r2SCAN meta-GGA gives CaCsP (P4/nmm) a lattice constant a of 5.083 Å, a lattice constant c of 8.102 Å, a density of 3.236 g/cm³, a mean distance to the nearest neighbour of 3.157 Å, a shortest distance from P to its first shell of neighbours of 2.899 Å and a longest distance from P to its first shell of neighbours of 2.899 Å.
r2SCAN meta-GGA gives NiCu2SiO4 (P2/m) a mean electron effective mass of 0.73 electron masses.
WC gives hexagonal VCsCl3 (remark: not the ground state) a computed band gap of 0.37 eV.
HSE06 hybrid DFT predicts that In2Cd2O5 (R3m) has a computed smallest direct gap of 1.604 eV and a hole mass (harmonic mean over directions) of 1.911 m_e.
GGA-PBEsol predicts that Sn5GeSi3C3 (Cm) has a volume of 20.3 Å³ per atom.
DD-r²SCANH gives CdZnTe2 (R3m) (+4.5% shear strain between [1-100] and [0001]) a computed smallest direct gap of 1.724 eV.
PET-MAD-S 1.6 (machine-learned potential) predicts that Ba2N2F (C2/c) (+1% biaxial strain in the (001) plane) (remark: without LO-TO splitting) has a highest zone-center phonon frequency of 1302 cm⁻¹.
r2SCAN meta-GGA predicts that Ca6SeTe5 (C2/m) has a volume of 31.4 Å³ per atom.
MACE-MPA-0 (machine-learned potential) gives InCa3O (Pm-3m) a volume of 23.7 Å³ per atom.
DFT-LDA gives Sc3Pb (P63/mmc) a lowest optical phonon at the zone centre (negative if imaginary) of 75.07 cm⁻¹.
MACE-MPA-0 (machine-learned potential) gives AlPOTe2Se (P1) a bulk modulus of 21 GPa.
vdW-DF3-opt1 gives Cd7S4Te3 (R3m) a computed band gap of 0.00 eV.
CHGNet 0.3.0 (machine-learned potential) gives WCs3O3F3 (R3) a lowest optical phonon at the zone centre (negative if imaginary) of 19.58 cm⁻¹.
HSE06 hybrid DFT gives GaNiY (P-6m2) a density of states within about 0.2 eV of the Fermi level of 0.565 states/eV per atom and a mean Fermi velocity of 5.945 10⁵ m/s.
r2SCAN meta-GGA predicts that InVTiC (P6_3mc) has a lattice constant a of 3.074 Å, a lattice constant c of 13.79 Å, a density of 6.638 g/cm³ and a mean distance to the nearest neighbour of 2.278 Å.
HSE06 hybrid DFT predicts that Al4NbY (F-43m) has a shear modulus (Hill average) of 83.80 GPa, a Young's modulus (Hill average) of 201.6 GPa, an elastic constant C11 of 232.4 GPa, an elastic constant C12 of 53.42 GPa, an elastic constant C44 of 80.20 GPa and a Poisson's ratio (Hill average) of 0.203.
r²SCAN+D3(BJ)-ATM predicts that AlRbBr3Cl3 (P1) has a mean electronic relative permittivity of 2.710 and a long-wavelength refractive index (mean over directions) of 1.646.
r2SCAN meta-GGA gives Rh3Ru (P6_3/mmc) a volume of 13.7 Å³ per atom.
r2SCAN meta-GGA predicts that CuPtSn8 (C222) has a volume of 24.0 Å³ per atom.
HSE06 hybrid DFT predicts that Al5Ag (C2/m) has a computed band gap of 0.00 eV.
r2SCAN meta-GGA gives AlAg3La2 (Cm) a resistivity at 300 K of 74.5 μΩ cm.
GGA-PBEsol predicts that ZnAuAgMgCa (C222_1) has a volume of 20.7 Å³ per atom.
HSE06 hybrid DFT predicts that SnPd2La2 (Immm) has a formation energy of -1.07 eV per atom.
rVV10 predicts that PbP2Te4 (R-3m) has a volume of 29.3 Å³ per atom.
HSE06 hybrid DFT gives Rh3Pt (P4/mmm) a volume of 13.9 Å³ per atom.
r2SCAN meta-GGA gives Cs3RbTe4 (Pm) a hole mass (harmonic mean over directions) of 0.699 m_e, a highest zone-centre vibration of the computed cell of 172.7 cm⁻¹ and an energy of mixing from CsTe and RbTe in the Pbam structure of 4.217 meV/atom.
GGA-PBEsol predicts that WSr2O5 (C2/c) has a volume of 14.5 Å³ per atom.
PET-OMat-S (machine-learned potential) predicts that SnSrTeO6 (P312) has a lowest optical phonon at the zone centre (negative if imaginary) of 119.0 cm⁻¹.
r²SCAN+D3(BJ) predicts that VCu2Te4 (P-42m) has a formation energy of -0.16 eV per atom.
WC gives CaCd2Sb2 (P-3m1) (at 8 GPa) a computed band gap of 0.24 eV.
DFT-LDA gives AlZn2Cu (Pmm2) a volume of 13.1 Å³ per atom.
r2SCAN meta-GGA gives Al4MgSr (Cmmm) a computed band gap of 0.00 eV.